PET-OMAD-S+D3(BJ) (machine-learned potential) predicts that N3SO2F (space group Cc) (at 1.5 GPa) (remark: without LO-TO splitting) has a highest phonon wavenumber at q = 0 (without LO–TO splitting) of 2299 cm-1.